Calculated properties

compound, system, theory, remark, result
F_Se in free-standing monolayer InSe, -, HSE, "such sites, shapes and spins missed their lab check", "total spin moment, charge state -1 0.0 μ_B; nearest-neighbor distance of the F atom (to In) in the -1 charge state 2.08 Å; q_Bader(F), charge state -1 -0.82 e"
O vacancy close to the interface between SiO₂ and 4H-SiC(112̄0), "site in the amorphous SiO₂ film, 2.2 Å off interface 2, CN = 2 (Si)", HSE, one site in one model, net magnetic moment (spin only) in charge state 0 0.00 μ_B; minimum silicon–silicon separation across the vacancy in the 0 charge state 2.52 Å
through-layer Se divacancy on neighbouring sites of the two faces of free-standing single-layer 1T-SnSe₂, -, HSE, "such sites, shapes and spins missed their lab check", "total spin moment, charge state +2 0.0 μ_B; total spin moment, charge state +1 1 μ_B; total spin moment, charge state 0 0.0 μ_B"
oxygen vacancy near the a-Al₂O₃/a-InGa₃Zn₂O₈ interface, "a-Al₂O₃ side, 1.9 Å from interface 1, local coordination 2 Al + 1 Ga", HSE, one site in one model, "net magnetic moment (spin only) in charge state 0 0.00 μ_B; d_min(Al-Ga) across the vacancy, q = 0 3.17 Å"
one N atom on free-standing graphene with a six-atom hole (one ring) whose 6 rim atoms are replaced by N, where it lands, RPBE-D3(0) on r2SCAN+rVV10 geometries, -, net magnetic moment 1 μ_B
SiO₂ on (001)-oriented Si, "Si dangling bond (backed by three Si, a model of the Pb1 centre) with added F near the interface, 0.7 angstroms inside the silicon from interface 2", HSE, one site in one model, "net magnetic moment (spin only) in charge state 0 0.00 μ_B; distance from the F atom to its nearest bonded neighbor, Si, in the 0 charge state 1.609 Å; atomic charge of F in the intrinsic atomic orbital basis, charge state 0 -0.54 e"
oxygen vacancy near the a-Al₂O₃/a-SiO₂ interface, "a-SiO₂ side, 0.5 Å from interface 1, local coordination 1 Al + 1 Si", HSE, one site in one model, "net magnetic moment (spin only) in charge state +2 0.00 μ_B; d_min(Si-Al) across the vacancy, q = +2 4.39 Å"
V_O+NH near the interface of amorphous SiO₂ on amorphous InGaZnO₄, 0.8 angstroms inside the InGaZnO₄ (amorphous) from interface 1, HSE, one site in one model, net magnetic moment (spin only) in charge state 0 0.00 μ_B
Zn_Al defect near the interface between amorphous Al₂O₃ and the amorphous InGaZnO₄ beneath it, "site in the amorphous Al₂O₃ film, 1.6 Å off interface 1, CN = 4 (O)", HSE, one site in one model, "net magnetic moment (spin only) in charge state -1 0.00 μ_B; distance from the Zn atom to its nearest bonded neighbor, O, in the -1 charge state 1.871 Å; atomic charge of Zn in the intrinsic atomic orbital basis, charge state -1 1.56 e"
vacant O site near the interface of the HfO₂/SiO₂ stack on the (110) face of Si, "in a-SiO₂, 2.5 Å from the Si(110)/SiO₂ interface (top Si face, interface 1), site bonded to 2 Si", HSE, one site in one model, net magnetic moment (spin only) in charge state 0 0.00 μ_B; minimum silicon–silicon separation across the vacancy in the 0 charge state 2.31 Å
a vacancy of W beside a vacancy of Se in free-standing monolayer 2H-WSe2, -, HSE, "such sites, shapes and spins missed their lab check", "total spin moment, charge state +1 1 μ_B; total spin moment, charge state 0 0.0 μ_B; total spin moment, charge state -1 1 μ_B; total spin moment, charge state -2 0.0 μ_B"
Ag on Pt's site in free-standing monolayer 1T-PtS2, -, HSE, "such sites, shapes and spins missed their lab check", "total spin moment, charge state +1 0.0 μ_B; nearest-neighbor distance of the Ag atom (to S) in the +1 charge state 2.42 Å; q_Bader(Ag), charge state +1 0.60 e; total spin moment, charge state 0 1 μ_B; nearest-neighbor distance of the Ag atom (to S) in the 0 charge state 2.40 Å; q_Bader(Ag), charge state 0 0.61 e"
CN_Te defect in free-standing single-layer 2H-MoTe₂, -, HSE, "such sites, shapes and spins missed their lab check", "total spin moment, charge state +1 0.0 μ_B"
S vacancy in freestanding monolayer 1T-HfS₂, -, HSE, "such sites, shapes and spins missed their lab check", "total spin moment, charge state +2 0.0 μ_B"
substitutional defect Ni_S in an unsupported 2H-WS₂ sheet one monolayer thick, -, HSE, "such sites, shapes and spins missed their lab check", "total spin moment, charge state -1 1 μ_B; nearest-neighbor distance of the Ni atom (to W) in the -1 charge state 2.48 Å; q_Bader(Ni), charge state -1 0.02 e"
oxygen interstitial close to the SiO₂/Si₃N₄ interface, "d = 1.9 Å from interface 1 into a-SiO₂, bonding: 2 Si (q = +2), 2 Si (q = -2)", HSE, one site in one model; the defect moves or rebonds away from this site, "net magnetic moment (spin only) in charge state 0 0.00 μ_B; distance from the O atom to its nearest bonded neighbor, Si, in the 0 charge state 1.631 Å; atomic charge of O in the intrinsic atomic orbital basis, charge state 0 -0.92 e"
isolated Si atom on suspended pristine monolayer h-BN, where the atom lands, HSE06-D3(BJ) on r2SCAN+rVV10 geometries, -, "net magnetic moment 2 μ_B; theoretical electronic bandgap at the Gamma point (periodic sheet, 72 atoms) 2.50 eV"
Cl on S's site with added H near the interface of amorphous HfO2 on monolayer MoS2, 1.3 Å from interface 1 in monolayer MoS₂, HSE06+D3(BJ), one site in one model, "net magnetic moment (spin only) in charge state +1 1 μ_B; largest atomic Hirshfeld spin population, on Mo, charge state +1 0.70 μ_B"
an O vacancy near the interface of Al2O3 on 4H-SiC(0001), "1.8 Å into the amorphous Al2O3 from interface 2, the C face, (000-1), of 4H-SiC against Al2O3, at a site bonded to 3 Al", HSE, one site in one model, net magnetic moment (spin only) in charge state 0 0.00 μ_B; minimum aluminum–aluminum separation across the vacancy in the 0 charge state 2.62 Å
V_O–S complex near the a-HfO₂/a-InGaZn₄O₇ interface, 0.6 angstroms inside the InGaZn₄O₇ (amorphous) from interface 1, HSE, one site in one model, "net magnetic moment (spin only) in charge state +1 1 μ_B; distance from the S atom to its nearest bonded neighbor, Ga, in the +1 charge state 2.242 Å; atomic charge of S in the intrinsic atomic orbital basis, charge state +1 -0.32 e; largest atomic Hirshfeld spin population, on S, charge state +1 0.54 μ_B"
V substituting for S in a free-standing 2H-MoS₂ monolayer, -, HSE, "may be a broken-symmetry spin state; such sites, shapes and spins missed their lab check", "total spin moment, charge state +1 2 μ_B; total spin moment, charge state 0 1 μ_B; total spin moment, charge state -1 2 μ_B"
an adatom of Na on free-standing monolayer phosphorene, -, HSE, "such sites, shapes and spins missed their lab check", "total spin moment, charge state +1 0.0 μ_B; nearest-neighbor distance of the Na atom (to P) in the +1 charge state 2.86 Å; elevation of the sodium atom above the sheet's outer plane of atoms with charge +1 2.08 Å; q_Bader(Na), charge state +1 0.89 e; total spin moment, charge state 0 1 μ_B; nearest-neighbor distance of the Na atom (to P) in the 0 charge state 2.85 Å"
an adatom of Se on free-standing monolayer 1T-HfSe2, -, HSE, "such sites, shapes and spins missed their lab check", "total spin moment, charge state +2 0.0 μ_B; total spin moment, charge state +1 1 μ_B; total spin moment, charge state 0 0.0 μ_B; total spin moment, charge state -1 1 μ_B; total spin moment, charge state -2 0.0 μ_B"
an O vacancy with added H near the interface of amorphous Al2O3 on bixbyite In2O3(001), 0.1 Å into the amorphous Al2O3 from interface 1, HSE, one site in one model; the passivant doesn't stay bonded at the defect, "net magnetic moment (spin only) in charge state +1 0.00 μ_B; distance from the H atom to its nearest bonded neighbor, O, in the +1 charge state 0.987 Å; atomic charge of H in the intrinsic atomic orbital basis, charge state +1 0.38 e"